DFT results

Task: estimate the HISS result for the (110) face of Sr2Cu (I4/mmm, No. 139) (8.0 Å thick film).
Answer: calculated band gap 0.00 eV

Q: What does DFT (PBEsol) give for a thin (110)-oriented layer of MgTi2Mo (thickness ≈ 9 Å, indices referred to the ordered cell)?
A: The work function is 4.32 eV.

Task: estimate the DFT (PBEsol) result for the (11-20) face of Pb4SnSeTe4 (R-3m, No. 166) (6.7 Å thick film).
Answer: work function 4.20 eV

Task: estimate the MACE-MPA-0 (machine-learned potential) result for TiTaNi2Al2Si2 (Pmm2, No. 25).
Answer: bulk modulus 151 GPa

Q: What does SevenNet-l3i5 (machine-learned potential) give for SrAu2Ag2 (I4/mmm)?
A: The volume is 23.4 Å³ per atom.

Q: What does hybrid DFT (HSE06) give for molybdenum-site rhodium (Rh_Mo) in A15 trimolybdenum silicide (1 out of 24)?
A: The density of states within about 0.4 eV of the Fermi level is 0.416 states/eV per atom.

Q: What does HSEsol give for ordered Ge0.75Si0.25 (Pmmn, No. 59)?
A: The calculated widest gap near the Fermi level is 0.861 eV and the calculated gap between filled and empty levels is 0.861 eV.

Q: What does r2SCAN+rVV10 give for the neutral lanthanum vacancy (V_La) in La2MnAuN (P4/mmm, No. 123) (30-atom supercell, referenced to the pure elements)?
A: The formation energy is 2.99 eV.

Task: estimate the DFT (r2SCAN) result for Ca2MgTeS2 (Immm) (remark: doubtful).
Answer: mean electron effective mass 0.45 electron masses

Task: estimate the N12 result for the (110) face of Pt3Pd2 (I4/mmm, No. 139) (3.9 Å thick film).
Answer: density of states within about 0.2 eV of the Fermi level 1.953 states/eV per atom

Task: estimate the MS1 result for La3LuAl4O12 (Im-3m, No. 229) (remark: doubtful: it includes the strain energy of another functional's geometry).
Answer: energy of mixing from LaAlO3 and LuAlO3 in the Pm-3m structure 6.274 meV/atom

Q: What does optPBE-vdW give for F substituting for S in Pb3SSeTe (C2/m) (1 in 6)?
A: The calculated widest gap near the Fermi level is 0.391 eV and the calculated gap between filled and empty levels is 0.000 eV.

Q: What does DFT (PBEsol) give for V6TeSe (Pm-3)?
A: The density of states within about 0.4 eV of the Fermi level is 0.635 states/eV per atom, the shear modulus (Hill average) is 110.4 GPa, the Young's modulus (Hill average) is 278.6 GPa, the highest zone-centre vibration of the computed cell is 307.3 cm⁻¹, the energy of mixing from V3Te and V3Se in the Pm-3n structure is 24.92 meV/atom and the Poisson's ratio (Hill average) is 0.262.

Task: estimate the hybrid DFT (HSE06) result for a thin (100)-oriented layer of Ta2WMn (slab thickness ca. 9 Å, Miller indices {110} referred to the underlying cubic lattice).
Answer: density of states within about 0.2 eV of the Fermi level 0.580 states/eV per atom

Q: What does SCAN give for Zr4Ta2Si3C2 (C2)?
A: The density of states within about 0.4 eV of the Fermi level is 0.386 states/eV per atom.

Q: What does DFT (PBEsol) give for a neutral Ir vacancy (site 1 of 2) in LiIr2AgO6 (R3) (40-atom cell, from the pure elements)?
A: The formation energy is 1.87 eV.